Formula, Symmetry, System, Theory, Calculated bandgap [eV]
SrGaGeH, "P3m1, no. 156", -, PBE, 0.40
AgBiO₂, "P4mm, no. 99", under 1.5 GPa pressure, HSE06, 0.76